DFT results

scalar-relativistic r²SCAN predicts that an isolated pair of neutral Cl and Ir atoms (lowest electronic state found) has a highest occupied orbital energy (0.7 Å apart) of -7.21 eV, a highest occupied orbital energy (0.8 Å apart) of -6.01 eV, a highest occupied orbital energy (0.9 Å apart) of -5.48 eV, a highest occupied orbital energy (1 Å apart) of -5.11 eV, a highest occupied orbital energy (1.1 Å apart) of -5.67 eV and a highest occupied orbital energy (1.2 Å apart) of -5.41 eV. scalar-relativistic r²SCAN gives an isolated pair of neutral Si and Ru atoms (lowest electronic state found) a highest occupied orbital energy (0.2 Å apart) of -5.42 eV, a highest occupied orbital energy (0.25 Å apart) of -5.24 eV, a highest occupied orbital energy (0.3 Å apart) of -5.06 eV, a highest occupied orbital energy (0.35 Å apart) of -4.89 eV, a highest occupied orbital energy (0.4 Å apart) of -4.21 eV and a highest occupied orbital energy (0.45 Å apart) of -4.27 eV. scalar-relativistic r²SCAN gives the silicon–cobalt neutral-atom pair in isolation (in the lowest electronic state located) a highest occupied orbital energy (0.2 Å apart) of -4.03 eV, a highest occupied orbital energy (0.25 Å apart) of -2.93 eV, a highest occupied orbital energy (0.3 Å apart) of -2.61 eV, a highest occupied orbital energy (0.35 Å apart) of -2.37 eV, a highest occupied orbital energy (0.4 Å apart) of -2.42 eV and a highest occupied orbital energy (0.45 Å apart) of -3.85 eV. scalar-relativistic r²SCAN gives the phosphorus–iridium neutral-atom pair in isolation (in the lowest electronic state located) a highest occupied orbital energy (1.2 Å apart) of -4.61 eV, a highest occupied orbital energy (1.3 Å apart) of -5.12 eV, a highest occupied orbital energy (1.4 Å apart) of -5.37 eV, a highest occupied orbital energy (1.5 Å apart) of -5.48 eV, a highest occupied orbital energy (1.6 Å apart) of -5.40 eV and a highest occupied orbital energy (1.8 Å apart) of -5.20 eV. scalar-relativistic r²SCAN gives the sodium–strontium neutral-atom pair in isolation (in the lowest electronic state located) a highest occupied orbital energy (0.5 Å apart) of -3.12 eV, a highest occupied orbital energy (0.6 Å apart) of -1.72 eV, a highest occupied orbital energy (0.7 Å apart) of -2.95 eV, a highest occupied orbital energy (0.8 Å apart) of -2.36 eV, a highest occupied orbital energy (0.9 Å apart) of -3.71 eV and a highest occupied orbital energy (1 Å apart) of -3.16 eV. scalar-relativistic r²SCAN predicts that the gallium–arsenic neutral-atom pair in isolation (in the lowest electronic state located) has a highest occupied orbital energy (0.25 Å apart) of -1.71 eV, a highest occupied orbital energy (0.3 Å apart) of -2.99 eV, a highest occupied orbital energy (0.35 Å apart) of -5.48 eV, a highest occupied orbital energy (0.4 Å apart) of -4.37 eV, a highest occupied orbital energy (0.45 Å apart) of -3.76 eV and a highest occupied orbital energy (0.5 Å apart) of -2.26 eV. scalar-relativistic r²SCAN predicts that the neon–sodium neutral-atom pair in isolation (in the lowest electronic state located) has a highest occupied orbital energy (0.35 Å apart) of -5.64 eV, a highest occupied orbital energy (0.4 Å apart) of -5.10 eV, a highest occupied orbital energy (0.45 Å apart) of -4.73 eV, a highest occupied orbital energy (0.5 Å apart) of -4.46 eV, a highest occupied orbital energy (0.6 Å apart) of -3.73 eV and a highest occupied orbital energy (0.7 Å apart) of -3.36 eV. scalar-relativistic r²SCAN gives the magnesium–thallium neutral-atom pair in isolation (in the lowest electronic state located) a highest occupied orbital energy (0.25 Å apart) of -3.27 eV, a highest occupied orbital energy (0.3 Å apart) of -4.22 eV, a highest occupied orbital energy (0.35 Å apart) of -5.73 eV, a highest occupied orbital energy (0.4 Å apart) of -5.98 eV, a highest occupied orbital energy (0.45 Å apart) of -6.63 eV and a highest occupied orbital energy (0.5 Å apart) of -7.03 eV. scalar-relativistic r²SCAN gives an isolated pair of neutral Ti and Sb atoms (lowest electronic state found) a highest occupied orbital energy (0.6 Å apart) of -3.44 eV, a highest occupied orbital energy (0.7 Å apart) of -3.57 eV, a highest occupied orbital energy (0.8 Å apart) of -3.95 eV, a highest occupied orbital energy (0.9 Å apart) of -3.91 eV, a highest occupied orbital energy (1 Å apart) of -4.74 eV and a highest occupied orbital energy (1.1 Å apart) of -3.60 eV. scalar-relativistic r²SCAN predicts that the technetium–palladium neutral-atom pair in isolation (in the lowest electronic state located) has a highest occupied orbital energy (0.7 Å apart) of -3.64 eV, a highest occupied orbital energy (0.8 Å apart) of -3.45 eV, a highest occupied orbital energy (0.9 Å apart) of -4.13 eV, a highest occupied orbital energy (1 Å apart) of -4.26 eV, a highest occupied orbital energy (1.1 Å apart) of -3.57 eV and a highest occupied orbital energy (1.2 Å apart) of -3.65 eV. scalar-relativistic r²SCAN gives an isolated pair of neutral N and Ba atoms (lowest electronic state found) a highest occupied orbital energy (0.5 Å apart) of -2.95 eV, a highest occupied orbital energy (0.6 Å apart) of -3.29 eV, a highest occupied orbital energy (0.7 Å apart) of -2.88 eV, a highest occupied orbital energy (0.8 Å apart) of -2.58 eV, a highest occupied orbital energy (0.9 Å apart) of -2.45 eV and a highest occupied orbital energy (1 Å apart) of -2.40 eV. scalar-relativistic r²SCAN predicts that the strontium–ruthenium neutral-atom pair in isolation (in the lowest electronic state located) (remark: the basis may hold a barely bound electron too tightly) has a highest occupied orbital energy (0.4 Å apart) of -0.74 eV. scalar-relativistic r²SCAN predicts that the oxygen–rubidium neutral-atom pair in isolation (in the lowest electronic state located) has a highest occupied orbital energy (1 Å apart) of -2.39 eV, a highest occupied orbital energy (1.1 Å apart) of -2.38 eV, a highest occupied orbital energy (1.2 Å apart) of -2.47 eV, a highest occupied orbital energy (1.3 Å apart) of -2.74 eV, a highest occupied orbital energy (1.4 Å apart) of -3.18 eV and a highest occupied orbital energy (1.5 Å apart) of -3.72 eV. scalar-relativistic r²SCAN predicts that the bromine–mercury neutral-atom pair in isolation (in the lowest electronic state located) has a highest occupied orbital energy (1.4 Å apart) of -3.97 eV, a highest occupied orbital energy (1.5 Å apart) of -4.21 eV, a highest occupied orbital energy (1.6 Å apart) of -4.46 eV, a highest occupied orbital energy (1.8 Å apart) of -4.95 eV, a highest occupied orbital energy (2 Å apart) of -5.44 eV and a highest occupied orbital energy (2.2 Å apart) of -5.89 eV. scalar-relativistic r²SCAN gives the strontium–tin neutral-atom pair in isolation (in the lowest electronic state located) a highest occupied orbital energy (1.3 Å apart) of -3.69 eV, a highest occupied orbital energy (1.4 Å apart) of -3.61 eV, a highest occupied orbital energy (1.5 Å apart) of -3.53 eV, a highest occupied orbital energy (1.6 Å apart) of -3.45 eV, a highest occupied orbital energy (1.8 Å apart) of -3.27 eV and a highest occupied orbital energy (2 Å apart) of -3.09 eV. scalar-relativistic r²SCAN gives an isolated pair of neutral Sc and Ti atoms (lowest electronic state found) a highest occupied orbital energy (0.5 Å apart) of -2.95 eV, a highest occupied orbital energy (0.6 Å apart) of -3.17 eV, a highest occupied orbital energy (0.7 Å apart) of -6.61 eV, a highest occupied orbital energy (0.8 Å apart) of -5.74 eV, a highest occupied orbital energy (0.9 Å apart) of -4.72 eV and a highest occupied orbital energy (1 Å apart) of -3.74 eV. scalar-relativistic r²SCAN predicts that an isolated pair of neutral Be and Sb atoms (lowest electronic state found) has a highest occupied orbital energy (0.4 Å apart) of -5.86 eV, a highest occupied orbital energy (0.45 Å apart) of -6.50 eV, a highest occupied orbital energy (0.5 Å apart) of -7.22 eV, a highest occupied orbital energy (0.6 Å apart) of -6.56 eV, a highest occupied orbital energy (0.7 Å apart) of -6.84 eV and a highest occupied orbital energy (0.8 Å apart) of -6.88 eV. scalar-relativistic r²SCAN predicts that the titanium–gold neutral-atom pair in isolation (in the lowest electronic state located) has a highest occupied orbital energy (1.3 Å apart) of -3.73 eV, a highest occupied orbital energy (1.4 Å apart) of -3.66 eV, a highest occupied orbital energy (1.5 Å apart) of -3.45 eV, a highest occupied orbital energy (1.6 Å apart) of -2.66 eV, a highest occupied orbital energy (1.8 Å apart) of -3.28 eV and a highest occupied orbital energy (2 Å apart) of -3.62 eV. scalar-relativistic r²SCAN gives an isolated pair of neutral Sr and Mo atoms (lowest electronic state found) a highest occupied orbital energy (2.4 Å apart) of -2.99 eV, a highest occupied orbital energy (2.6 Å apart) of -2.57 eV, a highest occupied orbital energy (2.8 Å apart) of -3.19 eV and a highest occupied orbital energy (3 Å apart) of -3.24 eV. scalar-relativistic r²SCAN gives the cobalt–rhodium neutral-atom pair in isolation (in the lowest electronic state located) a highest occupied orbital energy (1.3 Å apart) of -3.81 eV, a highest occupied orbital energy (1.4 Å apart) of -3.90 eV, a highest occupied orbital energy (1.5 Å apart) of -3.75 eV, a highest occupied orbital energy (1.6 Å apart) of -4.12 eV, a highest occupied orbital energy (1.8 Å apart) of -4.27 eV and a highest occupied orbital energy (2 Å apart) of -4.16 eV. scalar-relativistic r²SCAN predicts that the lithium–cobalt neutral-atom pair in isolation (in the lowest electronic state located) has a highest occupied orbital energy (1.3 Å apart) of -4.72 eV, a highest occupied orbital energy (1.4 Å apart) of -4.59 eV, a highest occupied orbital energy (1.5 Å apart) of -4.52 eV, a highest occupied orbital energy (1.6 Å apart) of -4.24 eV, a highest occupied orbital energy (1.8 Å apart) of -3.68 eV and a highest occupied orbital energy (2 Å apart) of -3.29 eV. scalar-relativistic r²SCAN gives the manganese–ruthenium neutral-atom pair in isolation (in the lowest electronic state located) a highest occupied orbital energy (0.6 Å apart) of -3.87 eV, a highest occupied orbital energy (0.7 Å apart) of -4.10 eV, a highest occupied orbital energy (0.8 Å apart) of -4.19 eV, a highest occupied orbital energy (0.9 Å apart) of -3.26 eV, a highest occupied orbital energy (1 Å apart) of -3.48 eV and a highest occupied orbital energy (1.1 Å apart) of -3.45 eV. scalar-relativistic r²SCAN gives the scandium–rhodium neutral-atom pair in isolation (in the lowest electronic state located) a highest occupied orbital energy (0.6 Å apart) of -3.08 eV, a highest occupied orbital energy (0.7 Å apart) of -3.77 eV, a highest occupied orbital energy (0.8 Å apart) of -3.99 eV, a highest occupied orbital energy (0.9 Å apart) of -3.88 eV, a highest occupied orbital energy (1 Å apart) of -3.71 eV and a highest occupied orbital energy (1.1 Å apart) of -3.57 eV. scalar-relativistic r²SCAN predicts that the beryllium–calcium neutral-atom pair in isolation (in the lowest electronic state located) has a highest occupied orbital energy (0.7 Å apart) of -4.37 eV, a highest occupied orbital energy (0.8 Å apart) of -4.27 eV, a highest occupied orbital energy (0.9 Å apart) of -4.07 eV, a highest occupied orbital energy (1 Å apart) of -3.91 eV, a highest occupied orbital energy (1.1 Å apart) of -3.80 eV and a highest occupied orbital energy (1.2 Å apart) of -3.74 eV. scalar-relativistic r²SCAN predicts that the technetium–osmium neutral-atom pair in isolation (in the lowest electronic state located) has a highest occupied orbital energy (0.35 Å apart) of -3.52 eV, a highest occupied orbital energy (0.4 Å apart) of -3.32 eV, a highest occupied orbital energy (0.45 Å apart) of -3.70 eV, a highest occupied orbital energy (0.5 Å apart) of -3.64 eV, a highest occupied orbital energy (0.6 Å apart) of -2.60 eV and a highest occupied orbital energy (0.7 Å apart) of -4.11 eV. scalar-relativistic r²SCAN gives the antimony–tungsten neutral-atom pair in isolation (in the lowest electronic state located) a highest occupied orbital energy (0.9 Å apart) of -4.98 eV, a highest occupied orbital energy (1 Å apart) of -4.99 eV, a highest occupied orbital energy (1.1 Å apart) of -4.97 eV, a highest occupied orbital energy (1.2 Å apart) of -4.79 eV, a highest occupied orbital energy (1.3 Å apart) of -4.70 eV and a highest occupied orbital energy (1.4 Å apart) of -4.48 eV. scalar-relativistic r²SCAN gives the magnesium–bromine neutral-atom pair in isolation (in the lowest electronic state located) a highest occupied orbital energy (0.2 Å apart) of -4.63 eV, a highest occupied orbital energy (0.25 Å apart) of -3.90 eV, a highest occupied orbital energy (0.3 Å apart) of -3.77 eV, a highest occupied orbital energy (0.35 Å apart) of -3.32 eV, a highest occupied orbital energy (0.4 Å apart) of -2.71 eV and a highest occupied orbital energy (0.45 Å apart) of -2.31 eV. scalar-relativistic r²SCAN predicts that the cobalt–bromine neutral-atom pair in isolation (in the lowest electronic state located) has a highest occupied orbital energy (0.25 Å apart) of -6.34 eV, a highest occupied orbital energy (0.3 Å apart) of -6.64 eV, a highest occupied orbital energy (0.35 Å apart) of -4.20 eV, a highest occupied orbital energy (0.4 Å apart) of -3.92 eV, a highest occupied orbital energy (0.45 Å apart) of -4.14 eV and a highest occupied orbital energy (0.5 Å apart) of -3.53 eV. scalar-relativistic r²SCAN gives the helium–barium neutral-atom pair in isolation (in the lowest electronic state located) a highest occupied orbital energy (3.75 Å apart) of -3.14 eV and a highest occupied orbital energy (4 Å apart) of -3.21 eV. scalar-relativistic r²SCAN gives the tungsten–thallium neutral-atom pair in isolation (in the lowest electronic state located) a highest occupied orbital energy (1 Å apart) of -4.29 eV, a highest occupied orbital energy (1.1 Å apart) of -4.59 eV, a highest occupied orbital energy (1.2 Å apart) of -4.32 eV, a highest occupied orbital energy (1.3 Å apart) of -4.41 eV, a highest occupied orbital energy (1.4 Å apart) of -4.41 eV and a highest occupied orbital energy (1.5 Å apart) of -4.36 eV. scalar-relativistic r²SCAN predicts that the xenon–tantalum neutral-atom pair in isolation (in the lowest electronic state located) has a highest occupied orbital energy (2.6 Å apart) of -2.96 eV, a highest occupied orbital energy (2.8 Å apart) of -2.95 eV, a highest occupied orbital energy (3 Å apart) of -4.08 eV, a highest occupied orbital energy (3.25 Å apart) of -4.25 eV and a highest occupied orbital energy (3.5 Å apart) of -4.39 eV. scalar-relativistic r²SCAN predicts that a homonuclear pair of neutral lithium atoms in isolation (in the lowest electronic state located) has a highest occupied orbital energy (0.25 Å apart) of -6.87 eV, a highest occupied orbital energy (0.3 Å apart) of -6.22 eV, a highest occupied orbital energy (0.35 Å apart) of -5.78 eV, a highest occupied orbital energy (0.4 Å apart) of -5.47 eV, a highest occupied orbital energy (0.45 Å apart) of -5.24 eV and a highest occupied orbital energy (0.5 Å apart) of -4.10 eV.